According to r²SCAN with HSE06 band edges, a lithium substitutional on magnesium in hexagonal rubidium magnesium fluoride (Wyckoff position 4f (1/3, 2/3, 0.65), most favorable growth conditions for the defect) (remark: further charges may be stable) has a formation energy in the 0 charge state with the Fermi level at the valence band maximum of -0.01 eV and a formation energy in the -1 charge state with the Fermi level at the valence band maximum of 3.12 eV. According to r²SCAN with HSE06 band edges, a fluorine substitutional on selenium in orthorhombic PtSnSe in Pca2_1, orthorhombic (under the most favorable growth conditions for the defect) (remark: further charges may be stable) has a formation energy in the +1 charge state with the Fermi level at the valence band maximum of 0.76 eV and a formation energy in the 0 charge state with the Fermi level at the valence band maximum of 1.40 eV. At the r²SCAN with HSE06 band edges level, antisite fluorine on the oxygen sublattice in monoclinic Rb2Bi2(SeO3)3F2 in Cm, monoclinic (under growth conditions most conducive to the defect, on the 2a site at (0.94, 0, 0.42)) (remark: further charges may be stable) shows a formation energy in the +1 charge state with the Fermi level at the valence band maximum of -1.28 eV, a formation energy in the 0 charge state with the Fermi level at the valence band maximum of 1.00 eV and a formation energy in the -1 charge state with the Fermi level at the valence band maximum of 3.63 eV. According to r²SCAN+rVV10 with HSE06 band edges, a vacant hydrogen site in triclinic C20H10BF2N3S4 in P-1, triclinic (Wyckoff 2i, x = 0.34, y = 0.01, z = 0.49, at equilibrium with the decomposition phases) has a formation energy in the 0 charge state with the Fermi level at the valence band maximum of 2.26 eV and a formation energy in the -1 charge state with the Fermi level at the valence band maximum of 3.93 eV. According to r²SCAN with HSE06 band edges, a nitrogen substitutional on sulfur in tetragonal Ag2HgSiS4 in I-42m, tetragonal (under the most favorable growth conditions for the defect) has a formation energy in the -1 charge state with the Fermi level at the valence band maximum of 3.64 eV. According to r²SCAN+rVV10 with HSE06 band edges, a vacant tellurium site in orthorhombic ZnBeTe2 in Pmn2_1, orthorhombic (under growth conditions most conducive to the defect, on the 2a site at (0, 0.1, 0.38)) (remark: further charges may be stable) has a formation energy in the +2 charge state with the Fermi level at the valence band maximum of 1.47 eV, a formation energy in the +1 charge state with the Fermi level at the valence band maximum of 2.24 eV, a formation energy in the 0 charge state with the Fermi level at the valence band maximum of 2.15 eV, a formation energy in the -1 charge state with the Fermi level at the valence band maximum of 3.88 eV and a formation energy in the -2 charge state with the Fermi level at the valence band maximum of 5.36 eV. According to r²SCAN with HSE06 band edges, F vacancy in Sc(TeO3)F in Pnna (in the growth that favours it most) (remark: further charges may be stable) has a formation energy in the +1 charge state with the Fermi level at the valence band maximum of -0.26 eV, a formation energy in the 0 charge state with the Fermi level at the valence band maximum of 3.27 eV and a formation energy in the -1 charge state with the Fermi level at the valence band maximum of 6.23 eV. At the r²SCAN with HSE06 band edges level, a vacant zinc site in orthorhombic Mg2ZnSeS2 in Cmc2_1, orthorhombic (under the most favorable growth conditions for the defect) shows a formation energy in the -2 charge state with the Fermi level at the valence band maximum of 5.71 eV. At the r²SCAN with HSE06 band edges level, a fluorine substitutional on oxygen in orthorhombic ZnGaON in Pca2_1, orthorhombic (chemical potentials set by the host's decomposition products) shows a formation energy in the +1 charge state with the Fermi level at the valence band maximum of -1.50 eV and a formation energy in the 0 charge state with the Fermi level at the valence band maximum of 1.15 eV. According to r²SCAN with HSE06 band edges, a tin substitutional on indium in orthorhombic LaInS3 in Pnma, orthorhombic (under the most favorable growth conditions for the defect) has a formation energy in the +1 charge state with the Fermi level at the valence band maximum of -0.89 eV and a formation energy in the -1 charge state with the Fermi level at the valence band maximum of 2.04 eV. According to r²SCAN+rVV10 with HSE06 band edges, N on Se's site in Hg3Se2Cl2 in I213 (in the growth that favours it most) has a formation energy in the +3 charge state with the Fermi level at the valence band maximum of 2.10 eV, a formation energy in the +2 charge state with the Fermi level at the valence band maximum of 2.16 eV, a formation energy in the 0 charge state with the Fermi level at the valence band maximum of 4.05 eV and a formation energy in the -1 charge state with the Fermi level at the valence band maximum of 5.63 eV. According to r²SCAN with HSE06 band edges, a magnesium substitutional on lanthanum in orthorhombic LaAlO3 (LAO) in Cmcm, orthorhombic (8e position (0.33, 0, 0), grown under conditions most conducive to this defect) has a formation energy in the +2 charge state with the Fermi level at the valence band maximum of 2.85 eV, a formation energy in the 0 charge state with the Fermi level at the valence band maximum of 3.29 eV and a formation energy in the -1 charge state with the Fermi level at the valence band maximum of 4.82 eV.